Task: estimate the HSE06 ΔSCF on r2SCAN geometries result for the complex formed by a substitutional Sn impurity at the Hf site and Cu at an interstitial site in monoclinic hafnia (P21/c, No. 14) (charge -1, atom: Cu with 3 O at 1.95 to 2.07 Å, 1 Sn at 2.42 Å and 3 Hf at 2.71 to 2.85 Å, part of the defect) (remark: such values missed their lab check, which had only other elements).
Answer: ΔEB(Cu 2p) relative to Cu_Hf (q = -3) 2.40 eV

Task: estimate the PBEsol ΔSCF on r2SCAN geometries result for the complex formed by a substitutional Cl impurity at the O site and a substitutional Zn impurity at the Cu site in cuprite copper(I) oxide (charge 0, atom: Cu with 1 O at 1.93 Å, 1 Zn at 2.36 Å, 2 Cu at 2.47 to 2.58 Å and 1 Cl at 2.51 Å, 1.7 Å from the defect) (remark: such values missed their lab check, which had only other elements).
Answer: Cu 2p core-level binding energy shift from the defect-free crystal -0.11 eV